Simulation summary

When the gas-phase ligand exchange Co(acac)2 + AlH(CH3)2 → CoH(acac) + Al(acac)(CH3)2 (acac: acetylacetonate) is calculated with ωB97M-V//ωB97X-D3(BJ) (remark: not checked against measurements), the transition-state enthalpy at 298 K (relative to the separated reactants, quartet path, step 2 of 2) is -101.6 kJ/mol.
When the reaction of In(CH3)3 with Si2Cl6 to form In(SiCl3)(CH3)2 and SiCl3CH3 in the gas phase is calculated with PBE0-D3(BJ)//ωB97X-D3(BJ) (remark: not checked against measurements; a lower saddle may exist), the transition-state enthalpy at 298 K (relative to the separated reactants, singlet path, step 1 of 2) is 80.0 kJ/mol.
We ran r²SCAN-D4//ωB97X-D3(BJ) on the gas-phase protolysis NbH3Cp2 + HI → NbH3CpI + CpH (remark: the same calculation in ωB97M-V missed its lab check on activation energies; one step's saddle wasn't found in DFT) and found that its transition-state enthalpy at 298 K (relative to the separated reactants, singlet path, step 2 of 2) is 124.5 kJ/mol.
We ran ωB97M-V//ωB97X-D3(BJ) on the gas-phase conversion of Mo(N(CH3)2)4 to Mo(N(CH3)2)3(SiHCl2) by SiH2Cl2 with elimination of HN(CH3)2 (remark: not checked against measurements; part of the path wasn't followed, so the barrier may be higher) and found that its transition-state enthalpy at 298 K (relative to the separated reactants, singlet path, step 2 of 2) is 92.6 kJ/mol.
We ran PBE0-D3(BJ)//ωB97X-D3(BJ) on the gas-phase ligand exchange NiH(tmeda)Cl + AlH3 → NiH2(tmeda) + AlH2Cl (tmeda: tetramethylethylenediamine) (remark: not checked against measurements; a ground state's spin is unsure) and found that its transition-state enthalpy at 298 K (relative to the separated reactants, singlet path, step 2 of 2) is -136.0 kJ/mol.
When the gas-phase reaction CoCp2 + Si(OCH3)(OSiH3)3 → Co(CH3O)Cp + Si(OSiH3)3(cyclo[CHCHCHCHCH]) (second reactant: a molecular model of a methoxy group; surface modeled: silica) is calculated with PW6B95-D3(BJ)//ωB97X-D3(BJ) (remark: not checked against measurements; another of the model's groups binds in the highest saddle, which may lie too low; spin-contaminated), the transition-state enthalpy at 298 K (relative to the separated reactants, doublet path, step 2 of 2) is 189.5 kJ/mol.
When the gas-phase ligand exchange Ir(Me-amd)(CO)2 + AlCl3 → IrCl(CO)2 + Al(Me-amd)Cl2 (Me-amd: N,N'-dimethylacetamidinate) is calculated with r²SCAN-D4//ωB97X-D3(BJ) (remark: not checked against measurements), the transition-state enthalpy at 298 K (relative to the separated reactants, singlet path, step 1 of 2) is -115.3 kJ/mol.
We ran PBE0-D3(BJ)//ωB97X-D3(BJ) (ωB97X-V for some structures) on the gas-phase ligand exchange W(CH3)F5 + Al(CH3)3 → W(CH3)2F4 + Al(CH3)2F (remark: not checked against measurements) and found that its transition-state enthalpy at 298 K (relative to the separated reactants, singlet path, step 2 of 2) is -84.4 kJ/mol.
We ran PBE0-D3(BJ)//ωB97X-D3(BJ) on the exchange reaction ReF6(g) + TiCl4(g) → ReClF5(g) + TiCl3F(g) (remark: not checked against measurements; strong spin-orbit coupling is left out) and found that its transition-state enthalpy at 298 K (relative to the separated reactants, doublet path, step 2 of 2) is 53.6 kJ/mol.
When the gas-phase ligand exchange Pt(CH3)2(1,5-cyclooctadiene) + SiH(CH3)3 → PtH(CH3)(1,5-cyclooctadiene) + Si(CH3)4 (cod: 1,5-cyclooctadiene) is calculated with PW6B95-D3(BJ)//ωB97X-D3(BJ) (remark: not checked against measurements; part of the path wasn't followed, so the barrier may be higher), the transition-state enthalpy at 298 K (relative to the separated reactants, singlet path, step 1 of 2) is 66.5 kJ/mol.
When the gas-phase reaction Ru(C2H5)Cp(CO)2 + Si(NH2)(OSiH3)3 → Ru(NHSi(OSiH3)3)Cp(CO)2 + C2H6 (second reactant: a molecular model of an amino group on oxide; surface modeled: silicon oxynitride) is calculated with ωB97M-V//ωB97X-D3(BJ) (remark: not checked against measurements), the transition-state enthalpy at 298 K (relative to the separated reactants, singlet path, step 1 of 3) is 195.2 kJ/mol.
We ran ωB97M-V//ωB97X-D3(BJ) on the protonolysis reaction Ta(OH)3Br2(g) + H2O(g) → Ta(OH)4Br(g) + HBr(g) (remark: this method missed its lab check on activation energies) and found that its transition-state enthalpy at 298 K (relative to the separated reactants, singlet path, step 1 of 2) is -15.4 kJ/mol.
We ran CCSD(T)//ωB97X-D3(BJ) on the gas-phase ligand exchange RuCl4 + AlI3 → RuCl3I + AlClI2 (remark: not checked against measurements; a ground state's spin is unsure; its basis overbinds saddles with such heavy atoms, so the barrier is probably too low) and found that its transition-state enthalpy at 298 K (relative to the separated reactants, singlet path, step 2 of 2) is -94.2 kJ/mol.
When the gas-phase ligand exchange Rh(EtCp)(chd) + Al(CH3)3 → Rh(CH3)(chd) + Al(EtCp)(CH3)2 (chd: 1,3-cyclohexadiene) is calculated with PW6B95-D3(BJ)//ωB97X-D3(BJ) (remark: not checked against measurements), the transition-state enthalpy at 298 K (relative to the separated reactants, singlet path, step 1 of 2) is 44.4 kJ/mol.
We ran PBE0-D3(BJ)//ωB97X-D3(BJ) on the formation of RhH(GeH3)Cl3 from RhCl3 and GeH4 by gas-phase oxidative addition (remark: the same calculation in ωB97M-V missed its lab check on activation energies; a ground state's spin is unsure; part of the path wasn't followed, so the barrier may be higher) and found that its transition-state enthalpy at 298 K (relative to the separated reactants, singlet path) is -44.4 kJ/mol.
We ran PBE0-D3(BJ)//ωB97X-D3(BJ) on the addition reaction VOCl3 + BCl3 → V(BCl2O)Cl4 in the gas phase (remark: not checked against measurements) and found that its transition-state enthalpy at 298 K (relative to the separated reactants, singlet path, step 1 of 2) is 45.0 kJ/mol.